DFT results

Li3Zn2Co3O8 (R-3m) by r2SCAN+rVV10 -> crystal density 5.60 g/cc, formation energy ΔEcp relative to the most competing phases 59 meV/atom, cohesive energy per atom 4.58 eV per atom
gamma-In₂S₃ (P3̄m1) by r2SCAN+rVV10 -> crystal density 4.78 g/cc, formation energy ΔEcp relative to the most competing phases 35 meV/atom, cohesive energy per atom 3.64 eV per atom [experiment: density = 4.75 g/cm³ (γ, layered, stabilised with As); In2S3 (I41/amd): cohesive energy = 3.45 eV per atom (heats of formation)]
NiHgIn₄ (Cmmm) by DFT (r2SCAN) -> crystal density 8.61 g/cc, formation energy ΔEcp relative to the most competing phases 37 meV/atom, cohesive energy per atom 2.52 eV per atom, density of states at the Fermi level 0.22 per eV per atom
Li5As2 (R-3m) by DFT (r2SCAN) -> crystal density 2.74 g/cc, formation energy ΔEcp relative to the most competing phases 67 meV/atom, cohesive energy per atom 2.67 eV per atom, density of states at the Fermi level 0.42 per eV per atom